Calculated properties

PBEsol predicts that the (101) surface plane of MnFeAl4 [P4/mmm] (11.3 Å film) (remark: doubtful) has a surface energy γ of 2.3 J m-2.